The reaction SiMe3(NMe2) → SiMe3* + NMe2* (with further changes of bonds; SiMe3(NMe2) = (dimethylamino)trimethylsilane) on clean (001) surface of C54-type TiSi$_{2}$ (slab cell with a surface area of 1.57 nm²) was studied in rev-vdW-DF2//r²SCAN+rVV10 (remark: r2SCAN+rVV10 missed its lab check on barriers; the slab has a lower form), where its transition-state energy referenced to the reactants at infinite separation equals -0.18 eV.

Within r²SCAN ΔSCF on r²SCAN+rVV10 geometries, a Cl atom (bonded to Ti of the surface) of reacted Si(nPr)Cl3 (split into C3H7Cl2Si (on Ti) and Cl (on Ti)) on clean TiN(100) (at a coverage of 0.86/nm²) (remark: not checked against measurements; other products may be lower) is found to have a core-level Cl 2p3/2 binding-energy shift (relative to Cl bonded to Si in gaseous Si(nPr)Cl3, after adding the adsorbate-free surface's work function) of -5.34 eV, an initial-state part of the Cl 2p3/2 shift (relative to Cl bonded to Si in gaseous Si(nPr)Cl3, after adding the adsorbate-free surface's work function) of -2.90 eV and a final-state (screening) part of the Cl 2p3/2 shift (relative to Cl bonded to Si in gaseous Si(nPr)Cl3, after adding the adsorbate-free surface's work function) of -2.44 eV.

Within optB88-vdW//rev-vdW-DF2, the reaction cyclo[CH(O)CH2CH2CHCHCH]* → cyclo[CCHCH(O)CH2CH2CH]* + H* on Ru(0001) (remark: the same calculation in rev-vdW-DF2 missed its lab check) is found to have an activation energy (E$_{a}$) relative to the adsorbed reactant state of 0.60 eV.

The reaction Mo(C6H6)2 → Mo(C6H6)* + C6H6 on OH-terminated amorphous HfO$_{2}$ (6.7 OH nm⁻²) (surface cell area 1.19 nm², p = 10 Pa) was studied in transition-state theory on rev-vdW-DF2//r²SCAN+rVV10 (remark: this method missed its lab check on sticking probabilities; a lower path may exist; a structure isn't fully relaxed; one patch of a glass that a learned potential made; the saddle covers only part of the step; the saddle may be that of another motion), where its decadic logarithm of the reaction probability per incident molecule at 250 °C equals -11.0.

Within r²SCAN+rVV10, the reaction Si-C + H2O → Si-OH + H-C of one molecule with one Si-C bond in amorphous SiBCN with 8% H (modelled as Si28B24N54C8H10) (at one 1.97 Å bond picked for a low product, with the attacked Si bonded to 3 N and 1 C, and the leaving C to 4 Si at angles of 94°, 115° and 116° to the bond, before the molecule comes) (remark: the glass is a bond-switching model) is found to have an attacked-Si Bader charge of 2.95 e and a leaving C Bader charge of -2.67 e.

Within LAK on r²SCAN geometries, a Ga atom (neighbours O at 1.82, 1.82 and 1.83 Å; nearest metal Zn at 2.75 Å; 2.15 Å from the defect) with the most spin in its sphere at an O vacancy (charge +1; the missing O was bonded to 1 In, 1 Ga and 1 Zn; nearest metals Zn at 1.7 Å, Ga at 2.1 Å, In at 2.5 Å, Ga at 3.2 Å and Ga at 3.5 Å) in amorphous InGaZnO$_{4}$ generated with a cooling rate of 270 K/ps (remark: not checked against measurements; a learned potential made the glass; the isotropic part lacks core polarization; this form is never the stable one in HSE06) is found to have an isotropic hyperfine coupling a$_{iso}$ of gallium-69 of 1052 MHz, a principal hyperfine parameter A$_{ii}$(⁶⁹Ga), smallest by absolute value of 987 MHz, a ⁶⁹Ga HFC tensor principal value of intermediate magnitude of 988 MHz and a ⁶⁹Ga hyperfine principal value (largest in magnitude) of 1181 MHz.

Within CCSD(T)//ωB97X-D3(BJ), the gas-phase proton-transfer reaction MoO$_{2}$I$_{2}$ + N$_{2}$H$_{4}$ → MoO$_{2}$(NH$_{2}$NH)I + HI (remark: the same calculation in ωB97M-V missed its lab check on transition metals' reaction enthalpies) is found to have a 298 K reaction enthalpy of 20.3 kJ/mol.

Within DFT-r2SCAN, a Si vacancy with added 4 H near the interface of nitrided SiO2 on 4H-SiC(11-20) (d = 2.2 Å into 4H-SiC from interface 1) (remark: one site in one model; shallow levels aren't counted) is found to have a charge state of lowest formation energy for E$_{F}$ from E$_{v}$ to E$_{c}$ of 4H-SiC of 0.00 e.

(3-aminopropyl)triethoxysilane adsorbed on amorphous SiO2 with 4.1 Si-CH3 per nm² (coverage 0.69 per nm², intact) was studied in rev-vdW-DF2//r²SCAN+rVV10 (remark: not checked against measurements; one small patch, and a learned potential made the glass), where its adsorption energy (negative if bound) equals -0.82 eV.

anion fragmentation (C$_{2}$F$_{5}$Br⁻ → CF$_{2}$Br + CF$_{3}$⁻, gas phase) (parent molecule: bromopentafluoroethane) was studied in ωB97M-V//ωB97X-D3(BJ) (remark: not checked against measurements), where its dissociation energy D_0 equals 3.17 eV.

The reaction AlMe3 → AlMe2* + Me* (AlMe3 = trimethylaluminium) on clean Cu(111) (surface cell area 0.88 nm², p = 10 Pa) was studied in transition-state theory on r²SCAN+rVV10 (remark: this method missed its lab check on sticking probabilities; a lower path may exist; the product can fall back, so it assumes a further step that takes 1 s), where its log10 of net reaction events per site per second at 150 °C, disregarding competing reactions equals 0.2, its log10 of net reaction events per site per second at 250 °C, disregarding competing reactions equals -2.2, its log10 of net reaction events per site per second at 350 °C, disregarding competing reactions equals -3.8 and its log10 of net reaction events per site per second at 450 °C, disregarding competing reactions equals -5.0.

Within DFT-r2SCAN, one Cl atom replacing one O atom in amorphous In-Ga oxide (In:Ga atomic ratio 2:1) (remark: a learned potential made the glass; not checked against measurements; only 4 of 8 sites gave a value; the sites that gave a value needn't be typical) is found to have a standard deviation over sites of the reaction energy for filling the O vacancy from ½Cl$_{2}$ (charge 0 when empty, +1 when filled, Fermi level at the CBM) of 0.63 eV and a standard deviation over sites of the reaction energy for filling the O vacancy from ½Cl$_{2}$ (charge +2 when empty, +1 when filled, Fermi level at the CBM) of 0.20 eV.

YAgSn (P63mc) (r2SCAN structure) was studied in LAK, where its ρ₀λ product along a (constant mean free path approximation) equals 67.1 ×10⁻¹⁶ Ω m², its ρ₀λ product along c (constant mean free path approximation) equals 140 ×10⁻¹⁶ Ω m² and its ρ$_{0λ}$ from the directionally averaged conductivity in the constant-mean-free-path approximation equals 81.1 ×10⁻¹⁶ Ω m².

MoO(CH$_{2}$CHCH$_{2}$) adsorbed on the Mo(110) surface was studied in rev-vdW-DF2, where its minimum Mo-Mo bond length between adsorbate and surface equals 2.45 Å, its shortest C–Mo bond length between adsorbate and surface equals 2.32 Å, its shortest H–Mo bond length between adsorbate and surface equals 2.09 Å, its shortest O–Mo bond length between adsorbate and surface equals 2.09 Å, its length of the longest Mo-C bond within the adsorbed species equals 2.40 Å and its maximum C-C bond length within the adsorbate equals 1.50 Å.

Within HSE06 (partly with r²SCAN force constants) + T-matrix and Boltzmann transport, the $\mathrm{C_{O}}$ defect in ZnO (1×10^20 uncharged defects per cm³, each with 2 unpaired electrons) (remark: the same calculation in r2SCAN missed its lab check; leaves out scattering by the defect's spin or reorientation; the change in the bonds probably reaches beyond the atoms calculated; from a small supercell, whose images affect the defect strongly; the longest shear waves are probably too slow) is found to have a mean phonon scattering rate at 0.5 THz due solely to defect-induced IFC changes of 0.45 ns⁻¹ and a mean phonon scattering rate at 1 THz due solely to defect-induced IFC changes of 5.0 ns⁻¹.

subsurface interstitial H under the Si-terminated MnP-type RhSi(011) surface (axes b < a < c, 1.3 H atoms/nm², most stable site up to 2.15 Å deep) was studied in RPBE on rescaled rev-vdW-DF2 geometries (remark: the same calculation in rev-vdW-DF2 missed its lab check on pure metals), where its E$_{abs}$(H) vs. ½ H$_{2}$(g) (exothermic if < 0) equals 0.69 eV and its energy relative to adsorbed H equals 0.80 eV.